Crystal  Space group  Case  Method  Result
rock-salt ScSb  #225  -  LAK  density of electronic states g(E) within roughly 0.2 eV on either side of the Fermi level 0.146 states/eV per atom
Pb2ZrTiO6  P4mm  -4.5% biaxial strain in the (001) plane, other dimensions held  GGA-PBEsol  avg. NN distance rNN 1.998 Å; shortest O–neighbor distance in the first coordination shell 1.767 Å; d_max from O to its first coordination shell 2.012 Å
cubic LaHo3N4  #221  keeping the YHo3N4 lattice  GGA-PBEsol  density of electronic states g(E) within roughly 0.2 eV on either side of the Fermi level 0.717 states/eV per atom; spin polarization near EF -77.73 %; largest single-site spin moment (m_max) 3.849 μ_B
tetragonal HfWC2  #123  -  r²SCAN  density of electronic states g(E) within roughly 0.2 eV on either side of the Fermi level 0.340 states/eV per atom; average vF 7.996 10⁵ m/s